Calculated properties

Y₄P₃Bi (Pm3̄m, No. 221), at 2 gigapascals; DFT-LDA; V/N 22.9 Å³ per atom
Se₂S (P2₁, No. 4); MN15-L; calculated Eg (direct) 2.357 eV
intermetallic Cu₃Ag₃In₂ (R3̄m, No. 166), +3% (101̄0) biaxial strain; DFT (r2SCAN) (remark: doubtful: the k-mesh, or the interpolation on it, may be too coarse); density of states within about 0.2 eV of the Fermi energy 0.277 states/eV per atom
intermetallic BaMg₂Au₂ (I4/mmm, No. 139); DFT-LDA; calculated VBM–CBM gap 0.00 eV
CdAl2B6 (P6/mmm); WC; density of states within about 0.2 eV of the Fermi energy 0.104 states/eV per atom
intermetallic ZrScCu (P4/nmm, No. 129); SevenNet-l3i5 (machine-learned potential) (remark: without LO-TO splitting); highest Γ-point phonon frequency 197 1/cm
RbPbRhF₆ (rubidium lead rhodium fluoride) (F4̄3m, No. 216); DFT (PBEsol) (remark: doubtful); hole effective mass (harmonic mean over directions) 5.175 m_0
Cs₃Au₂I (cesium gold iodide) (C2/m, No. 12), ordered C2/m structure; hybrid DFT (HSE06); density ρ 4.641 g/cm^3; average nearest-neighbor distance ⟨dNN⟩ 3.764 Å; cell length a 9.300 Å; unit-cell parameter b 16.12 Å; unit-cell edge length c 9.311 Å; angle between the a and c axes of the conventional cell 109.5 °
intermetallic Ta₂V₄FeIr (Pm, No. 6), uniaxial [010] strain of +1%, laterally clamped; optPBE-vdW; density of states within about 0.2 eV of the Fermi energy 0.725 states/eV per atom
intermetallic Ag₇Pb₃ (C2/m, No. 12); hybrid DFT (HSE06); density of states within about 0.2 eV of the Fermi energy 0.294 states/eV per atom
intermetallic HfNb₃In₂ (P1, No. 1), -1% (001) biaxial strain; HSE12+SOC; calculated VBM–CBM gap 0.00 eV
intermetallic ZrRuFeAl (F4̄3m, No. 216); DFT (PBEsol); elastic stiffness c12 128.2 GPa; elastic stiffness c44 89.30 GPa; max. atomic spin moment ms 0.634 μB; Poisson's ratio from the Hill-averaged bulk and shear moduli 0.295; longitudinal wave speed cL in a polycrystal 6.164 km s⁻¹; vt (polycrystal) 3.322 km s⁻¹
intermetallic ScPtAu₇ (Imm2, No. 44); SevenNet-0 (machine-learned potential); E_f -0.33 eV/atom
Ni2Co3 (I4/mmm); DFT (PBEsol); V/N 10.4 Å³ per atom
CS₂ (Cmce, No. 64), at 3 gigapascals; r²SCAN+D3(BJ); cell length a 5.695 Å; unit-cell parameter b 5.086 Å; unit-cell edge length c 8.566 Å; density ρ 2.038 g/cm^3; average nearest-neighbor distance ⟨dNN⟩ 1.549 Å; vs lab value: CS2 (phase not stated) at ambient pressure: density = 1.5539 g/cm³ (157.5 K)
ordered Zn₀.₁₂₅Cd₀.₈₇₅Se₀.₁₂₅Te₀.₈₇₅ (Pmm2, No. 25); LMBJ; effective mass of electrons 0.15 m_0
ordered Fe₃Al₀.₅Ga₀.₅Si₂ (P6/mmm, No. 191); DFT (PBEsol); vt (polycrystal) 4.276 km s⁻¹; θD^el 601.0 K
intermetallic Fe₇Sn (I4/mmm, No. 139); PBEsol+SOC; calculated VBM–CBM gap 0.00 eV
intermetallic Ag₂CuAl₃ (P3m1, No. 156); DFT (r2SCAN); V/N 15.5 Å³ per atom
MnS (manganese sulfide) (R3̄m, No. 166), constrained to the MnSe lattice; DFT (PBEsol); average nearest-neighbor distance ⟨dNN⟩ 2.649 Å; ⟨dNN⟩ (S site, 6-fold coordination) 2.649 Å
intermetallic RhCo₇ (P6̄m2, No. 187), -2.4% (112̄0) biaxial strain; hybrid DFT (HSE06); calculated VBM–CBM gap 0.00 eV
CsAlSe₂ (cesium aluminum selenide) (C2/c, No. 15); SevenNet-l3i5 (machine-learned potential); bulk modulus K 10 GPa
C₁₄H₁₂CoN₂O₁₀ (P1̄, No. 2), at 8 gigapascals; rVV10; net magnetic moment μ 0.01 μB per atom
intermetallic Pd₅Cu₃ (P6₃/mcm, No. 193); MACE-MPA-0 (machine-learned potential); relative total energy (P4/mmm phase taken as zero) 109.3 meV/atom